CuAl2Se4 (Fd-3m)
functional: SCAN
remark: doubtful
electronic DOS in a window of about ±0.4 eV centered on the Fermi energy: 0.477 states/eV per atom

Hf4AgZnAl6 (C2/m), +3% shear strain between [010] and [100]
functional: DFT (PBEsol)
electronic DOS in a window of about ±0.4 eV centered on the Fermi energy: 0.561 states/eV per atom
strain energy: 4.192 meV atom⁻¹
σ$_{shear}$: 2.662 GPa

Co3 Ni1 Si8 (C2/m, No. 12)
functional: r2SCAN+rVV10
electronic DOS in a window of about ±0.4 eV centered on the Fermi energy: 0.262 states/eV per atom

Ge5 Sn1 (P2/m, No. 10), (001) biaxial strain, ε = +2.4%
functional: r2SCAN meta-GGA
electronic DOS in a window of about ±0.4 eV centered on the Fermi energy: 0.055 states/eV per atom

Ni3 Pd1 Ru4 Si4 (Pm, No. 6), uniaxial strain ε = +0.5% along [010]
functional: DFT (PBEsol)
electronic DOS in a window of about ±0.4 eV centered on the Fermi energy: 0.717 states/eV per atom
strain energy: 0.228 meV atom⁻¹
longitudinal stress in uniaxial tension (+) or compression (−): 1.265 GPa

Al6 Co1 Rh1 Ru4 (P4mm, No. 99), (001) biaxial strain, ε = +2.25%
functional: WC
remark: doubtful
electronic DOS in a window of about ±0.4 eV centered on the Fermi energy: 0.570 states/eV per atom

ordered Ta$_{1.5}$Nb$_{1.5}$C$_2$ (P3m1, No. 156)
functional: DFT (PBEsol)
electronic DOS in a window of about ±0.4 eV centered on the Fermi energy: 0.345 states/eV per atom

Hf1 Mo1 O7 Sr3 (I4mm, No. 107)
functional: r2SCAN meta-GGA
electronic DOS in a window of about ±0.4 eV centered on the Fermi energy: 0.149 states/eV per atom
spin polarisation near the Fermi level: 76.41 %

MgMn (Pm-3m)
functional: DFT-LDA
electronic DOS in a window of about ±0.4 eV centered on the Fermi energy: 1.325 states/eV per atom
largest on-site spin moment: 3.181 Bohr magnetons

vanadium(II) sulfide (VS) (Cmcm, No. 63)
functional: DFT (PBEsol)
electronic DOS in a window of about ±0.4 eV centered on the Fermi energy: 0.733 states/eV per atom

Mo1 Nb1 S8 W2 (Pmm2, No. 25), (010) biaxial strain, ε = -1%
functional: DFT (PBE)
electronic DOS in a window of about ±0.4 eV centered on the Fermi energy: 0.231 states/eV per atom

Hf1 Mo1 O8 Ti1 W1 (Pmmm, No. 47), (100) biaxial strain, ε = -2%
functional: DFT (PBE)
remark: doubtful: the average over energy may be far from the value at the Fermi level itself, and can even change the other way
electronic DOS in a window of about ±0.4 eV centered on the Fermi energy: 0.701 states/eV per atom

C2 Hf3 Mo3 N4 (P3m1, No. 156), (11$\bar{2}$0) biaxial strain, ε = +1.5%
functional: revPBE
electronic DOS in a window of about ±0.4 eV centered on the Fermi energy: 0.405 states/eV per atom

B2 Si1 Ta5 (I4/mcm, No. 140), at the lattice parameters of V$_5$B$_2$Si
functional: WC
electronic DOS in a window of about ±0.4 eV centered on the Fermi energy: 0.347 states/eV per atom

C7 Hf5 Zr2 (C2/m, No. 12), (100) biaxial strain, ε = -2%
functional: DFT (PBEsol)
electronic DOS in a window of about ±0.4 eV centered on the Fermi energy: 0.148 states/eV per atom
strain energy: 17.44 meV atom⁻¹
average in-plane stress (tensile positive): -11.61 GPa

HfTi3AlN3 (P-6m2)
functional: DFT (PBEsol)
electronic DOS in a window of about ±0.4 eV centered on the Fermi energy: 0.283 states/eV per atom